First-principles data

When a (21-30)-oriented Al3Ti4 surface in P6/mmm is calculated with r2SCAN, the surface energy σ is 2.12 J m⁻². We ran r2SCAN on the (110) surface of Nd11Au4In9 in Cmmm and found that its surface energy σ is 0.92 J m⁻². We ran r2SCAN on a (101)-oriented Al4C2SSe surface in I-4 (remark: may be polar) and found that its surface energy σ is 1.67 J m⁻². When a (111)-oriented BHfRh3 surface in Pm-3m is calculated with r2SCAN, the surface energy σ is 2.24 J m⁻². We ran r2SCAN on a (20-23)-oriented GaSrZn surface in P63/mmc and found that its surface energy σ is 0.83 J m⁻². When a (11-20)-oriented AlDyNi surface in P-62m (without spin polarization) is calculated with r2SCAN, the surface energy σ is 1.51 J m⁻². We ran r²SCAN+rVV10 on a (100)-oriented HgI3Li surface in Cmc21 and found that its surface energy σ is 0.20 J m⁻². When a (112)-oriented BPSi2 surface in I-42d is calculated with r²SCAN+rVV10, the surface energy σ is 1.83 J m⁻². We ran r²SCAN+rVV10 on the (110) surface of Hg8In in C2/m and found that its surface energy σ is 0.47 J m⁻². We ran r2SCAN on a (001)-oriented alpha-PbO2-type F2Mg surface and found that its surface energy σ is 0.90 J m⁻². We ran r²SCAN+rVV10 on a (105)-oriented LiRbS2Zn surface in I-4m2 and found that its surface energy σ is 0.53 J m⁻². We ran r2SCAN on a (110)-oriented Fe4YZr surface in F-43m and found that its surface energy σ is 1.98 J m⁻². When the (112) surface of ZrPd2 in Immm is calculated with r²SCAN+rVV10, the surface energy σ is 2.02 J m⁻². We ran r2SCAN on a (310)-oriented Mg2O8Ru3 surface in C2/m (remark: may be polar) and found that its surface energy σ is 1.30 J m⁻². We ran r2SCAN on a (230)-oriented Cu2HgS4Si surface in Pmn21 (remark: perhaps lowered by a distortion) and found that its surface energy σ is 0.31 J m⁻². When the (131) surface of Y3Ni4Zn2 in Amm2 (no spin) is calculated with r²SCAN+rVV10, the surface energy σ is 1.50 J m⁻². We ran r2SCAN on the (100) surface of Hf4ZrN5 in I4/m and found that its surface energy σ is 2.11 J m⁻². When the (11-1) surface of Zr2TaC2 in C2/c is calculated with r2SCAN, the surface energy σ is 2.36 J m⁻². We ran r2SCAN on a (111)-oriented Ca2InPt2 surface in C2/c and found that its surface energy σ is 1.01 J m⁻². We ran r2SCAN on a (110)-oriented antiperovskite InNSc3 surface and found that its surface energy σ is 1.86 J m⁻². When a (001)-oriented N4ScZr4 surface in C2/m is calculated with r2SCAN, the surface energy σ is 2.01 J m⁻². When a (111)-oriented GaPrTe2 surface in Cmcm is calculated with r²SCAN+rVV10, the surface energy σ is 0.61 J m⁻². We ran r²SCAN+rVV10 on the (010) surface of La3Co2TlSn6 in Cmmm and found that its surface energy σ is 1.12 J m⁻². When a (110)-oriented kesterite Cu2SiTe4Zn surface is calculated with r²SCAN+rVV10, the surface energy σ is 0.63 J m⁻².